Computed values

We ran DFT (r2SCAN) on a Nb substitutional on Ti (Nb_{Ti}) in TiSi (No. 65) (site fraction 1/16) and found that its energy of substitution is 0.38 eV.
When a P substitutional on N (P_{N}) in Ti2MoCN2 (No. 187) (site fraction 1/8) is calculated with DFT-PBEsol, the energy of substitution is 2.47 eV.
We ran DFT-PBEsol on a N substitutional on O (N_{O}) (next to 1 Sn and 1 Zr) in Ba2ZrSnO6 (No. 123) (site fraction 1/24) and found that its energy of substitution is 5.29 eV.
When an I substitutional on Te (I_{Te}) (site 2 of 3) in Hg2Zn4Se3Te3 (No. 156) (site fraction 1/9) is calculated with DFT-PBEsol, the energy of substitution is 0.54 eV.
When a Si substitutional on As (Si_{As}) in CaNi2As2 (No. 139) (site fraction 1/10) is calculated with DFT (LDA) (remark: doubtful: it includes the strain energy of another functional's geometry), the energy of substitution is -0.12 eV.
We ran DFT-PBE on a vanadium substitutional on Ti in HfTiH4 (No. 166) (site fraction 1/4) and found that its energy of substitution is 1.16 eV.
We ran DFT-PBEsol on a B substitutional on C (B_{C}) (next to 4 Si) in HfSi4C5 (No. 82) (site fraction 1/20) and found that its energy of substitution is 1.77 eV.
When a S substitutional on N (S_{N}) (next to 3 Al and 1 Ga) in GaAl3N2As2 (No. 160) (site fraction 1/8) is calculated with DFT-PBEsol (remark: doubtful), the energy of substitution is -0.19 eV.